Formula & Symmetry & Theory & Formation enthalpy [eV atom⁻¹] \\
\hline
CrMnO₄ & Cmmm, No. 65 & PBEsol & -1.88 \\